At the MS-PBEl level, AuCdIn (F4̄3m) shows a volume of 23 Å³/atom.
According to WC, Ag₄AlCa₂Zn₃ (C222) (remark: doubtful) has a density of states within about 0.4 eV of the Fermi level of 0.414 states/eV per atom.
According to LDA+SOC, the (10-10) surface of ZrTiMn4 (P-3m1) (4.1 Å film) has a theoretical band gap of 0.0 eV.
At the DFT (r2SCAN) level, Ni₂Pd₂Zn₃ (101̄1) (R3̄m) (3.5 Å film) shows a density of states within about 0.2 eV of the Fermi level of 0.486 states/eV per atom.
According to vdW-DF2, Ca3PBr3 (Pm-3m) has a volume of 31 Å³/atom.
At the r²SCAN+D3(BJ) level, a 2D sheet of GaNi₃Te₂ (P6₃/mmc) (4 layers) shows a cleavage energy of 0.6 J/m2.
According to DFT (r2SCAN), HfIn₆Ti₅ (001) (Immm) (6.3 Å film) has a density of states within about 0.2 eV of the Fermi level of 1.284 states/eV per atom.
According to rev-vdW-DF2, BeSe₈ (P1) (close pair) has an interaction energy of the pair (negative for attraction) of -0.710 eV.
According to MS0, the Se_{S} defect in Cs₃RbS₂ (P4̄m2) (1 in 16) (remark: doubtful: it includes the strain energy of another functional's geometry) has a substitution energy of -0.1 eV.
At the r²SCANh level, the Zr_{Ti} defect in F₅SrTi (C2/c) (1 in 4) shows a theoretical widest gap near the Fermi level of 4.582 eV, a theoretical gap between filled and empty levels of 0.215 eV, a net spin moment of the cell of 4 μB and a largest spin moment on one atom of 1.114 μB.
At the DFT (PBEsol) level, SbSeU (100) (P4/nmm) (4.1 Å film) shows a density of states within about 0.2 eV of the Fermi level of 2.220 states/eV per atom and a spin polarisation near the Fermi level of 90.92 %.
At the WC level, GaMgNi (P6̄2m) shows a density of states within about 0.4 eV of the Fermi level of 0.488 states/eV per atom.
At the DFT (r2SCAN) level, InTeS2 (R-3m) shows a density of states within about 0.2 eV of the Fermi level of 0.341 states/eV per atom and a mean Fermi velocity of 5.402 10⁵ m/s.
At the GAM level, the Cl_{C} defect in CN₃Zr₄ (P1̄) (1 in 4) shows a density of states within about 0.4 eV of the Fermi level of 0.321 states/eV per atom.
According to hybrid DFT (HSE06), Ti5In4Ga (P4/mmm) has a theoretical band gap of 0.0 eV.
At the hybrid DFT (HSE06) level, the v_{Ag} (q = 0) defect (site 3 of 3) in Ag₅Al₃ (C2/m) (24-atom cell, Ag-rich) (remark: doubtful: it includes the strain energy of another functional's geometry) shows a formation energy of 0.6 eV.